Calculated properties

With r2SCAN+rVV10, we obtain for a top Si atom (originally bonded to 3 O and 1 F) carrying 1 SCH3 (the surface has 1 F fewer) on α-cristobalite SiO2(101) with an F coverage of 4.9 nm⁻² (A = 1.63 nm² per surface cell) a Bader atomic charge of Si of 3.23 e, a combined Bader charge of the ligands of -0.68 e, a Δz(Si), outward positive of 0.07 Å, a length of the shortest bond between Si and a surface atom of 1.62 Å and a residual coordination number of the Si atom to the surface of 3.